Within DFT (r2SCAN), a (001)-oriented Sr2(O2)F2 surface (C2/m) (F-terminated, with Sr beneath, from the bulk band edges) is found to have a VBM depth below vacuum of 4.8 eV. La on Ca's site in Ca5SeS4 (C2/m) (site 2a at 0 0 0) was studied in r2SCAN with HSE06 band edges, where its (+/0) thermodynamic transition level above the valence band edge equals 3.18 eV and its (+/0) thermodynamic transition level below the conduction band edge equals 0.05 eV. a (0001)-oriented Al2Ti5N3 surface (R-3m) (Ti-terminated, with N and Ti beneath) was studied in DFT (r2SCAN), where its work function Φ equals 4.8 eV. Within DFT (r2SCAN), a (11-20)-oriented CuPt-ordered Ga0.5Al0.5As surface (GaAlAs2-terminated, with GaAlAs2 beneath) is found to have an isotropic surface stress f (tensile positive) of 0.6 N/m. The (101) surface of SrZnPF (P4/nmm) (ending in P over ZnF) was studied in DFT (r2SCAN), where its isotropic surface stress f (tensile positive) equals 0.7 N/m. A Se monovacancy (V_{Se}) in Cu2ZnSiSe2S2 (C2) was studied in r2SCAN with HSE06 band edges, where its (2+/0) thermodynamic transition level above the valence band edge equals 0.29 eV, its (2+/0) thermodynamic transition level below the conduction band edge equals 1.76 eV, its (0/−) thermodynamic transition level above the valence band edge equals 1.16 eV, its (0/−) thermodynamic transition level below the conduction band edge equals 0.90 eV, its (−/2−) thermodynamic transition level above the valence band edge equals 1.70 eV and its (−/2−) thermodynamic transition level below the conduction band edge equals 0.36 eV. C migration by the interstitial mechanism in SnO2 (rutile, charge +4) was studied in DFT (r2SCAN) (remark: this method missed its lab check), where its ΔEm ([0 0 1] direction) equals 1.00 eV. Within hybrid DFT (HSE06), a (013)-oriented DySBr surface (Pmmn) (Br-terminated, with Dy, Br, 2 S, Dy and Br beneath, from the bulk band edges) (remark: 4f levels left out) is found to have an electron affinity (EA) of 3.6 eV.